Computed values

Compound, Space group, Functional, Remark, Volume per atom [Å^3/atom]
Pb4Sn3S6Se, "Cm, monoclinic", N12, -, 26.0
HfZr2N, Cmc21, PET-OMat-S (machine-learned potential), -, 17.9
RbTaP2O8, "C2/m, monoclinic", AM05, -, 16.2
Cr4Zn2CS, P-3m1, r²SCAN, not the ground state; doubtful: it relaxed to a cell whose proportions differ from the given one's by over 8%, 13.2